We ran scalar-relativistic Hartree-Fock on the isolated neutral Cl–Sc diatomic system (energy: CM frame, scattering: classical, potential: repulsive part, state: lowest found) (remark: not checked against measurements) and found that its MTCS at 100 eV is 3.51 Å², its MTCS at 300 eV is 2.00 Å², its MTCS at 1000 eV is 0.915 Å² and its MTCS at 3000 eV is 0.400 Å².
We ran HSE06 (partly with r2SCAN force constants) + T-matrix and Boltzmann transport on O_i in zinc-blende aluminum phosphide (space group F-43m, no. 216) (charge state -2, free-carrier scattering neglected, defect concentration 1 × 10²⁰ cm⁻³) (remark: the same calculation in r2SCAN missed its lab check on dopants that give free carriers; the defect's scattering is probably a little low) and found that its lattice thermal conductivity at room temperature with a boundary scattering length of 20 nm is 9.43 W/mK, its lattice thermal conductivity at room temperature with a boundary scattering length of 100 nm is 17.9 W/mK and its lattice thermal conductivity at room temperature with a boundary scattering length of 1000 nm is 31.9 W/mK.
We ran PBEsol + transition-state theory with r2SCAN vibrations on Al2Y (space group Fd-3m, no. 227) (0.2 at.% Y-rich) (remark: the same calculation in r2SCAN missed its lab check on diffusion in compounds; a lower path may exist) and found that its Ea of the formula-unit net-transport diffusivity (not tracer) at 300 °C is 1.95 eV, its common logarithm of the net-transport formula-unit diffusivity (not a tracer diffusivity) in cm²/s at 100 °C is -30.7, its common logarithm of the net-transport formula-unit diffusivity (not a tracer diffusivity) in cm²/s at 300 °C is -21.5 and its common logarithm of the net-transport formula-unit diffusivity (not a tracer diffusivity) in cm²/s at 400 °C is -19.0.
We ran B2GP-PLYP-D3(BJ)//ωB97X-D3(BJ) on the reaction CHCl(g) + e⁻ → CH⁺(g) + Cl(g) + 2e⁻ (remark: this method's mean absolute error is over its lab check's limit; a ground state's spin is unsure) and found that its reaction threshold energy from thermochemistry at 0 K is 14.70 eV.
When an In atom (bonded to 5 O; 3.85 Å from the defect) at an O vacancy (charge +2; the missing O was bonded to 3 In; nearest metals In at 2.5 Å, In at 2.5 Å, In at 2.5 Å, In at 3.3 Å and Zn at 3.4 Å) in amorphous In-Ga-Zn-O (In:Ga:Zn = 2:1:2) is calculated with LAK on r2SCAN geometries (remark: such values missed their lab check, which had only other elements; a learned potential made the glass; includes a lasting rearrangement of the glass), the ¹¹⁵In C_Q is -280 MHz.
When the (Sn_Hf + Va_O) complex in monoclinic hafnium oxide (space group P21/c, no. 14) (O site in a shell of 3 Hf, mean radius 2.08 Å, charge states +2 and +1 with net moments of 0 μB and 1 μB respectively, the +2 state being metastable) is calculated with DFT-HSE06 (remark: one charge is never the lowest (negative U); the host also self-traps holes; such values missed their lab check), the full width at half maximum of the emission band at 0 K for hole capture at charge +1 is 0.54 eV.
When scission of surface-bound Zn(C2H5)2 into surface-bound Zn(C2H5) and C2H5 on Mo(110) predosed with F to 10.7 atoms/nm² (periodic surface cell of 1.12 square nanometres) is calculated with harmonic transition-state theory on RPBE//rev-vdW-DF2 (remark: the layer has a lower arrangement that the search missed; the layer rearranges into a higher form than its reference, and a lower one may exist; no saddle, as the path falls straight to the products; may be too fast, as any rise to the separated fragments isn't counted), the log10 of the reactive sticking probability at 300 °C, assuming no blocking by the layer is -6.9.
When polar orthorhombic (Pca21) HfO2 with Ce on 6.25% of the cation sites ((001) layer strained biaxially by 0%, random alloy modelled by a single Hf30Ce2O64 SQS, no domain walls, long axis as 1 and polarization direction as 3, fluorite taken as the nonpolar reference) is calculated with DFT (LDA) (remark: not checked against measurements), the elastic stiffness C11 is 414 GPa, the elastic stiffness C22 is 410 GPa, the elastic stiffness C33 is 394 GPa, the elastic stiffness C23 is 143 GPa, the elastic stiffness C13 is 136 GPa and the elastic stiffness C12 is 171 GPa.
When an isolated 2.99 nm thick (100) slab of aluminum (space group Fm-3m, no. 225) (thickness 15 ML, temperature 300 K, current direction [001]) is calculated with DFT-r2SCAN (remark: not checked against measurements), the Sharvin conductance per unit width with EF shifted by -0.2 eV is 51.0 G₀/nm, the Sharvin conductance per unit width with EF shifted by -0.1 eV is 51.0 G₀/nm, the Sharvin conductance per unit width with EF shifted by +0.1 eV is 52.0 G₀/nm and the Sharvin conductance per unit width with EF shifted by +0.2 eV is 52.8 G₀/nm.
We ran r2SCAN on HSE06 geometries on Ti on Si's site next to interstitial H in beta-Si3N4 (space group P63/m) (charge -2, spin 1/2, about Cs symmetry, nucleus: Si with 4 N at 1.69 to 1.76 Å, 3.28 Å from the atom with the most spin, mean of 2 alike) and found that its N↑ − N↓ in the atom's Voronoi cell is 0.006 electrons.
When CH3CHCH adsorbed on Si-terminated tetragonal WSi2(112) is calculated with rev-vdW-DF2, the net atoms-in-molecules (AIM) charge of the adsorbate is -0.67 e, the ΔWF on adsorption, 1.24 nm² per adsorbate is -0.38 eV and the highest harmonic vibrational frequency of the adsorbate is 3024 1/cm.
When HCOOH adsorbed at the bare (100) facet of MgO (coverage 0.71 per nm², reacted: split into CHO2 (on Mg) and H (on O), 1 O-H bond opened) is calculated with RPBE-D3//r2SCAN+rVV10 (remark: other products may be lower), the reactive adsorption energy E_ads vs. gas-phase adsorbate (more negative = stronger binding) is -1.39 eV.
When S_O in quartz (silica) (space group P3221, no. 154) (growth conditions chosen to minimise the dopant's formation energy, chemical potentials of -1.14 eV (S) and -4.53 eV (O) referenced to the elements) is calculated with r2SCAN with HSE06 band edges (remark: not checked against measurements), the E_f(q = +1, EF = E_VBM) is -0.86 eV, the E_f(q = 0, EF = E_VBM) is 0.81 eV, the E_f(q = -1, EF = E_VBM) is 9.00 eV, the E_f(q = -2, EF = E_VBM) is 16.17 eV and the defect formation energy with EF halfway between the VBM and CBM is 0.81 eV.
When a Si dangling bond (backed by two Si and one O) with added CH3 near the interface of HfO2/SiO2 on Si(001) (0.6 Å into the Si from interface 1, the upper (001) face of Si against SiO2) is calculated with DFT-r2SCAN (remark: one site in one model; the site was built around H, so may be tight; a lower structure may be missing; not checked against measurements), the binding energy of CH3 at the defect relative to a free CH3 radical (positive if bound), same charge 0 before and after is 2.76 eV, the binding energy (positive if bound) relative to a free CH3 radical (Fermi level at the VBM of Si) is 2.65 eV, the binding energy (positive if bound) relative to a free CH3 radical (Fermi level at mid-gap of Si) is 2.76 eV and the binding energy (positive if bound) relative to a free CH3 radical (Fermi level at the CBM of Si) is 2.76 eV.
When I2 adsorbed on Si-terminated MnP-type RhSi(011) (axes b < a < c) is calculated with detailed balance with unit sticking on optB88-vdW//rev-vdW-DF2 (remark: the same calculation in rev-vdW-DF2 missed its lab check on binding energies; some starts fell apart, so it may be short-lived), the log10(k_des/s⁻¹) at 200 °C is 3.2, the log10(k_des/s⁻¹) at 300 °C is 5.3 and the log10(k_des/s⁻¹) at 400 °C is 6.7.
We ran r2SCAN+rVV10 on the band of the symmetric Si-H stretch of SiH3 bonded to Si (2 modes per cell) at the reacting site after the step Si2H6(g) → SiH3* + SiH3* (at an adatom and the nearest rest atom (bare Si and bare Si)) on clean Si(111)-2×2 with adatoms (1.5 nm² cell) (remark: the product may have lower forms) and found that its average length of the bonds undergoing the stretching vibration is 1.486 Å and its longitudinal interatomic force constant (Cartesian IFC) of the bond is 16.6 eV/Å².
When an O atom (bonded to 2 Ga and 2 Zn; to 2 Ga and 1 Zn without the defect; 3.01 Å from the defect) at an O vacancy (charge 0; the missing O was bonded to 1 Ga and 2 Zn; nearest metals Ga at 1.5 Å, Zn at 1.6 Å, Zn at 2.6 Å, Ga at 2.9 Å and Zn at 3.7 Å) in amorphous In-Ga-Zn-O (In:Ga:Zn = 1:3:6) is calculated with DFT-r2SCAN (remark: not checked against measurements; a learned potential made the glass; includes a lasting rearrangement of the glass; with the core hole its sign may differ), the ΔEB(O 1s, initial state) with respect to the pristine-film O average is 0.85 eV and the O 1s binding energy shift without final-state effects, relative to the same atom in the absence of the defect is 0.69 eV.
We ran ωB97M-V/SMD//B3LYP-D4 on the reaction of NH2O⁻(aq) with the low-k SiOCH model cluster Si(CH3)3-OSiH3 that cleaves the Si–O bond (3 additional explicit H₂O, etchant at 1 mol L⁻¹, associative reaction path) (remark: this method missed its lab check) and found that its electronic energy change on forming the reactant complex from the isolated reactants is -29.3 kJ mol⁻¹, its electronic energy of TS1 (Si–O bond formation) relative to the isolated reactants is -9.8 kJ mol⁻¹, its adduct-intermediate electronic energy measured from the reactants at infinite separation is -23.5 kJ mol⁻¹, its electronic energy of the second transition state (Si–O bond breaking) with respect to the isolated reactants is -11.9 kJ mol⁻¹ and its Eel(product complex) − Eel(separated reactants) is -47.3 kJ mol⁻¹.
When a Zn atom (bonded to 4 O at 1.88 to 2.05 Å) in amorphous In-Ga-Zn-O (In:Ga:Zn = 1:3:2) (defect-free, melt-quenched sample 4) is calculated with HSE06 on r2SCAN geometries (remark: such values missed their lab check; a learned potential made the glass), the nuclear quadrupole coupling constant C_Q of ⁶⁷Zn is -21.7 MHz.
We ran r2SCAN+rVV10 on a short-circuited SrRuO3/PbTiO3/SrRuO3 (001) capacitor with a tetragonal P4mm film and RuO2-terminated electrodes (17 cation planes thick, ending in PbO, cubic perovskite SrRuO3 strained to fit the film, abrupt single-domain model, with Sr in place of all the outermost cations at its top interface, polarized away from the top interface, at the interface that the polarization points toward) (remark: not checked against measurements) and found that its areal density of contacts between oxygen in the film and ruthenium in the electrode is 6.6 per nm², its minimum distance between O in the film and Ru in the electrode is 2.08 Å, its mean interfacial bond length between film O and electrode Ru is 2.08 Å, its areal density of contacts between lead in the film and ruthenium in the electrode is 26.6 per nm², its minimum distance between Pb in the film and Ru in the electrode is 3.30 Å and its mean interfacial bond length between film Pb and electrode Ru is 3.30 Å.
We ran CCSD(T)//ωB97X-D3(BJ) on the gas-phase dipolar dissociation e⁻ + SrS → Sr⁺ + S⁻ + e⁻ (remark: not checked against measurements) and found that its reaction threshold energy from thermochemistry at 0 K is 6.97 eV.
When the gas-phase dissociative electron attachment e⁻ + SnCl2(NCMe) → SnCl2⁻ + MeCN (NCMe: acetonitrile) is calculated with r2SCAN-D4//ωB97X-D3(BJ) (remark: not checked against measurements), the reaction threshold energy from thermochemistry at 0 K is -1.02 eV.
When interstitial N at the coincidence interface of B20 CoSi(001) with O-terminated α-quartz SiO2(0001) (A = 1.54 nm² per solute, coincidence lattice of 8:7 surface meshes, azimuthal rotation 0°, SiO2 strained by 2.9% and 1.8%) is calculated with DFT-r2SCAN (remark: not checked against measurements; an idealized interface, with no sites tried inside the SiO2; the partner has distorted; the host has moments that may be an artifact; the interface was relaxed in a higher electronic state), the interstitial segregation energy from bulk CoSi at the lowest-energy segregation site (negative if exothermic) is -3.45 eV.
When wurtzite AlN with Ca on 4.17% of the cation sites and Ge on 4.17% of the cation sites (stress-free, one quasi-random Al44Ca2Ge2N48 cell) is calculated with DFT-r2SCAN, the stiffened longitudinal acoustic velocity along c is 10.65 km/s.